Calculated properties

Compound & Symmetry & Theory & ΔH_f [eV per atom] \\
\hline
BaPb2Zr3O9 & C2 & DFT-r2SCAN & -3.1 \\